- WSiC2 (space group #156), neutral tungsten vacancy (V(W)) (site 2 of 2), 32-atom supercell, elemental reference states: AM05 (remark: doubtful: it includes the strain energy of another functional's geometry) formation energy 2.9 eV
- PbSbS2Br(100) surface (space group #12), 13.7 Å thick layer: PBE0@PBE calculated smallest direct gap 2.386 eV
- yttrium tantalate(001) surface (space group #4), 16.1 Å thick layer: r2SCAN (remark: doubtful: it includes the strain energy of another functional's geometry) surface energy γ 1.9 J/m²
- HfVO4 (space group P21), (100) surface, 4.8 Å film: r2SCAN ionization potential (IP) 5.7 eV